Compound, Space group, Case, Functional, Remark, Result
NiVBaP2, I-4m2, "(001) biaxial strain, ε = +2%", SCAN, -, density of electronic states g(E) within roughly 0.2 eV on either side of the Fermi level 0.301 states/eV per atom; DOS spin polarization near EF 60.61 %; largest atomic spin magnetic moment 1.302 μ_B
AuPtSb2, P-3m1, in the unit cell of PtAuBi2, LDA, -, density of electronic states g(E) within roughly 0.2 eV on either side of the Fermi level 0.477 states/eV per atom; average vF 6.189 10⁵ m/s
BiNa2Cs, Fm-3m, -, HSEsol, -, calculated E_gap 0.6 eV
Pb2TiSnO6, Fm-3m, -, SevenNet-0 (machine-learned potential), without LO-TO splitting, highest optical phonon frequency at Γ 766 cm-1